First-principles data

* LuTiB$_4$ (space group #71): MACE-MPA-0 (machine-learned potential) v$_t$ (polycrystal) 5.543 km s⁻¹, elastic-constant Debye temperature T$_D$ 843.7 K